Rh_Al antisite 2.2 Å below the Al/Rh-terminated RhAl(110) surface by rev-vdW-DF2 => h_Rh above the clean-surface top atomic plane -2.14 Å, deviation of the rhodium atom from the regular lattice position 0.04 Å, nearest Rh–Rh distance for the Rh atom 2.58 Å, shortest Rh–Al distance 2.92 Å, QTAIM charge of Rh -0.27 e, maximum host-atom displacement 0.12 Å
Rh substituting for one Ti atom at a depth of 5.1 Å in Si/Ti-terminated TiSi(210), lattice parameters b < c < a by rev-vdW-DF2 => h_Rh above the clean-surface top atomic plane -5.11 Å, deviation of the rhodium atom from the regular lattice position 0.03 Å, shortest Rh–Si distance 2.51 Å, QTAIM charge of Rh -0.70 e, maximum host-atom displacement 0.09 Å
Rh substituting for one Co atom at a depth of 4.1 Å in Al/Co-terminated CoAl(110) by rev-vdW-DF2 => h_Rh above the clean-surface top atomic plane -4.12 Å, deviation of the rhodium atom from the regular lattice position 0.02 Å, shortest Rh–Al distance 2.50 Å, shortest Rh–Co distance 2.84 Å, QTAIM charge of Rh -2.47 e, maximum host-atom displacement 0.07 Å
substitutional Rh at the Ti site 0.6 Å below the Si/Ti-terminated C54-TiSi2(131) surface, crystal axes a, b, c in order of increasing length by rev-vdW-DF2 => h_Rh above the clean-surface top atomic plane -0.84 Å, deviation of the rhodium atom from the regular lattice position 0.23 Å, shortest Rh–Si distance 2.45 Å, QTAIM charge of Rh -0.88 e, maximum host-atom displacement 0.14 Å